Simulation summary

Q: What does scalar-relativistic MP2 give for an isolated neutral Mg–Hg atom pair (lowest state found, referenced to the free atoms) (remark: not checked against measurements)?
A: The interaction potential at an internuclear distance of 0.6 Å is 804.1 eV, the interaction potential at an internuclear distance of 0.7 Å is 479.7 eV, the interaction potential at an internuclear distance of 0.8 Å is 301.6 eV, the interaction potential at an internuclear distance of 0.9 Å is 195.5 eV, the interaction potential at an internuclear distance of 1 Å is 127.3 eV and the interaction potential at an internuclear distance of 1.1 Å is 83.55 eV.

Q: What does DFT (r2SCAN) give for oxygen interstitial in a-InGaZnO4 (at a site where it rests at charge 0 as a peroxide ion, with O bonded to Ga at 1.86 Å, and O bonded to Zn at 2.01 Å, In at 2.15 Å, Fermi level at the conduction band minimum, against ½O2) (remark: a learned potential made the glass; not checked against measurements, and a related check on crystals missed; one site in one model)?
A: The charged-state formation energy (q = 0) is 0.65 eV and the charged-state formation energy (q = -2) is -0.93 eV.

Q: What does ωB97M-V//r2SCAN+rVV10 give for H2 adsorbed on a full inhibitor layer of butyl(dimethylamino)dimethylsilane (bound by SiMe2(nBu)(NMe2) + H* → SiC6H15* + C2H7N; 0.7 per nm²) on methylated amorphous SiO2 as a model for SiOCH, with 2.8 Si–CH3 nm⁻² and 1.4 OH nm⁻² (simulation cell cross-section 1.45 nm²) (remark: r2SCAN+rVV10 missed its lab check on layers' densities and losses; one patch of a glass that a learned potential made; the slab may have a lower form)?
A: The molecular adsorption energy (negative if bound) is -0.04 eV.

Task: estimate the ωB97M-V//ωB97X-D3(BJ) result for the gas-phase addition MoO2I2 + SiH4 → MoH(O)(SiH3O)I2 (remark: not checked against measurements).
Answer: H(products) − H(reactants) at 298 K -68.6 kJ mol⁻¹, ΔGr at 1 bar and 100 °C -19.1 kJ mol⁻¹, ΔGr at 1 bar and 200 °C -5.1 kJ mol⁻¹, ΔGr at 1 bar and 300 °C 8.8 kJ mol⁻¹ and ΔGr at 1 bar and 400 °C 22.6 kJ mol⁻¹

Q: What does PBE0-D3(BJ)//ωB97X-D3(BJ) give for the gas-phase DEA reaction SbI2 + e⁻ → SbI⁻ + I (remark: not checked against measurements)?
A: The thermochemical threshold Eth(0 K) is 0.49 eV.

Q: What does r2SCAN+rVV10 give for a Si atom (bonded to 3 H, and to 2 Ni of the surface) of intact adsorbed SiH3 on clean NiAl(110) surface (adsorption density 1.08 nm⁻²)?
A: The distance from Si to its nearest bonded H neighbour is 1.49 Å, the distance from Si to its farthest bonded H neighbor is 1.67 Å, the minimum Si–Ni bond distance to the substrate is 2.27 Å, the length of the longest bond from silicon to surface nickel is 2.36 Å and the height above the topmost non-hydrogen atom of the adsorbate-free surface is 1.8 Å.

Task: estimate the harmonic transition-state theory on r2SCAN+rVV10//rev-vdW-DF2 result for SiCl2I* -> SiCl2* + I* on PtSi(011) with Si termination, in the b < a < c setting (remark: the same calculation in rev-vdW-DF2 missed its lab check on barriers).
Answer: log10 k_fwd (s⁻¹) at 200 °C 10.6, log10 k_fwd (s⁻¹) at 300 °C 11.0, log10 k_fwd (s⁻¹) at 400 °C 11.2 and log10 of the reverse rate constant in s⁻¹ at 300 °C, per site at unit coverages 7.2

Task: estimate the LAK on r2SCAN geometries result for an In atom (neighbours O at 2.14, 2.15, 2.17, 2.17 and 2.41 Å; nearest metal Ga at 3.15 Å; 2.27 Å from the defect) at an O vacancy (charge +1; the missing O was bonded to 3 In and 1 Zn; nearest metals In at 2.1 Å, Zn at 2.2 Å, In at 2.3 Å, In at 2.5 Å and Ga at 3.3 Å) in a-InGaZnO (In:Ga:Zn = 2:1:1) (remark: a learned potential made the glass; it may ionize in a larger cell; this form is never the stable one in HSE06).
Answer: s-projected atomic spin population (PAW sphere) 0.043 electrons, p spin population ρp inside the atom's PAW sphere 0.020 electrons and d-orbital spin population in the atom's PAW sphere 0.003 electrons